Simulation summary

| Formula | Space group | System | Theory | Result | experiment |
|---|---|---|---|---|---|
| RbKMnF4 | I4mm | - | r2SCAN | total magnetic moment per atom 0.71 μB per atom | - |
| Nb4Te3 | R-3m | - | rVV10 | E_f 0.23 eV/atom | - |
| In2AlGaMg2O8 | Pm | uniaxial ε_[001] = +3%, ε_⊥ = 0 | LDA | calculated min. direct gap 1.918 eV | - |
| Cu3Au-type MnPt3 | - | AFM stacking of FM (001) layers | PBE | total magnetic moment per atom 0.00 μB per atom | MnPt3 (Cu3Au type, Pm-3m): saturation moment per atom 1.03 μB (77 K) |